Computed values

## electron-attachment-induced fragmentation of vapor-phase CBr3I into CBr2I⁻ and neutral Br
ωB97M-V//ωB97X-D3(BJ) results
remark: not checked against measurements
0 K thermochemical limit for the reaction: -0.12 eV

## polar dissociation of an isolated TiCl3(NSi2H6) molecule by electron impact to isomerized TiCl2(NSi2H6)⁺ and Cl⁻
PBE0-D3(BJ)//ωB97X-D3(BJ) results
remark: not checked against measurements
0 K thermochemical limit for the reaction: 7.78 eV

## gas-phase dissociative ionization e⁻ + GeH3(vinyl) → GeH3 + C2H3⁺ + 2 e⁻
r2SCAN-D4//ωB97X-D3(BJ) results
remark: not checked against measurements
0 K thermochemical limit for the reaction: 12.12 eV

## gas-phase dissociative ionization e⁻ + SnMeBr3 → SnMeBr2 + Br⁺ + 2 e⁻
B2GP-PLYP-D3(BJ)//ωB97X-D3(BJ) results
remark: not checked against measurements
0 K thermochemical limit for the reaction: 14.86 eV

## dissociative electron ionisation of an isolated SiBrI3 molecule giving neutral SiBrI2, I⁺ and 2 outgoing electrons
ωB97M-V//ωB97X-D3(BJ) results
remark: not checked against measurements
0 K thermochemical limit for the reaction: 13.15 eV

## gas-phase dissociative electron attachment e⁻ + InMeF → InMe + F⁻
PBE0-D3(BJ)//ωB97X-D3(BJ) results
remark: not checked against measurements
0 K thermochemical limit for the reaction: 0.40 eV

## MoBr2⁻ formation through loss of neutral CO in DEA to gaseous MoBr2(CO)
CCSD(T)//ωB97X-D3(BJ) results
remark: not checked against measurements
0 K thermochemical limit for the reaction: -1.65 eV

## I⁺ + Mo + 2e⁻ channel in the electron ionization of gas-phase MoI
CCSD(T)//ωB97X-D3(BJ) results
remark: not checked against measurements; includes a large, rough spin-orbit shift
0 K thermochemical limit for the reaction: 12.78 eV